First-principles data

β-Si3N4(0001) with 6.0 NH2 and 6.0 NH per nm², surface N atom (bonded to 2 H and Si, and to Ga of the adsorbate; donating an H bond to N; level with the adsorbate-free surface's top heavy atom) beside the adsorbed product of the step N-GaMe2* + NH3 → N-GaMe(NH2)* + CH4 (earlier: GaMe3 binds at N-H and loses Me as CH4), coverage 0.67 per nm² by PBEsol ΔSCF on r2SCAN+rVV10 geometries (remark: its lab check passed, but had no case like this; the product may have lower forms) => N 1s XPS binding energy referred to the vacuum level of the surface before adsorption and calibrated to a single measured peak 403.02 eV, ΔE_B(N 1s) relative to the substrate line 2.47 eV
non-crystalline HfO2 carrying 6.7 OH per nm² of surface, N atom (bonded to 2 H and N; accepting an H bond from O, donating an H bond to O) of intact adsorbed N2H4, coverage 0.84 per nm² by r2SCAN ΔSCF on r2SCAN+rVV10 geometries (remark: its lab check passed, but had no case like this; one small patch, and a learned potential made the glass) => N 1s XPS binding energy referred to the vacuum level of the surface before adsorption and calibrated to a single measured peak 405.43 eV
α-cristobalite SiO2(101) with 4.9 Q³ silanols/nm², N atom (in C6H15HfN2; bonded to 2 C and Hf; accepting an H bond from O) of the adsorbed product of the step O-Hf(NEtMe)3* → O-Hf(NEtMe)(NMeCHMe)* + HNEtMe (earlier: Hf(NEtMe)4 binds at O-H and loses NEtMe as HNEtMe), coverage 0.61 per nm² by r2SCAN ΔSCF on r2SCAN+rVV10 geometries (remark: its lab check passed, but had no case like this; the product may have lower forms) => N 1s XPS binding energy referred to the vacuum level of the surface before adsorption and calibrated to a single measured peak 403.16 eV